Simulation summary

Formula & Space group & System & Theory & V/N [Å3/atom] \\
\hline
KLiTaNbO6 & R3 & - & DFT-PBEsol & 12.4 \\
Ga5P2As3 & I-4m2 & +1% uniaxial strain along [100] & GFN1-xTB (tight binding) & 23.5 \\